[LDA] In2GaAs3 (I-4m2, No. 119), (100) surface plane, 8.4 Å film (remark: doubtful: it includes the strain energy of another functional's geometry): surface energy = 0.66 J/m2
[r2SCAN+rVV10] AlNbO4 (Pbcn), Hg substituting for Al, 1 in 8: substitution energy = 10.13 eV
[PBEsol] Pb2TeS (R-3m, No. 166), B substituting for S (BS), 1 in 7: lattice constant a = 4.332 Å, lattice constant c = 21.05 Å, mean distance from the doped site to its 6 nearest neighbours = 2.728 Å, change in volume per atom = -2.676 %
[PBEsol] GaAl2N3 (P-3m1, No. 164), neutral N vacancy (VN) (next to 3 Al and 3 Ga), 24-atom cell (remark: doubtful): net spin moment of the cell = 0.122 μB, largest spin moment on one atom = 0.006 μB
[PBE] CdZnS2 (P3m1, No. 156): energy of formation = -0.74 eV/atom
[PBE] Cs2Zn2B2AsP3O16 (P1) (remark: doubtful: it includes the strain energy of another functional's geometry): energy of formation = -2.01 eV/atom
[PBE] Tl4Al4P4Sb3As (P3m1, No. 156): computed band gap = 0.00 eV
[LDA] GaAl3P3As (Cm, No. 8): volume = 20.5 Å³/atom
[PBE] L12 Fe3Ge, (111) surface plane, 6.3 Å film (remark: doubtful): density of states within about 0.2 eV of the Fermi level = 0.648 states/eV per atom, spin polarisation near the Fermi level = -47.84 %
[PBEsol] WMoSe2Te2 (Pmn21, No. 31), two-dimensional (2D) nanosheet, 1 layer (remark: doubtful): electron affinity = 4.48 eV
[PBEsol] InGaS2, Pb substituting for Ga in a sheet, 1 in 9 (remark: doubtful): work function = 5.20 eV
[PBE] Zr2NbMoC4 (C2/m, No. 12): energy of formation = -0.63 eV/atom
[LAK] wurtzite MgTe, (10-10) surface plane, 7.9 Å film: ionization energy = 6.13 eV
[PBEsol] Ti2SiGe (C2/m, No. 12): density of states within about 0.2 eV of the Fermi level = 0.505 states/eV per atom
[SevenNet-l3i5+D3(BJ) (machine-learned potential)] Hf2GeSiO8 (Pm, No. 6): energy of formation = -2.81 eV/atom
[LDA] orthorhombic MgSiN2, (100) surface plane, 13.3 Å film: electron affinity = 2.89 eV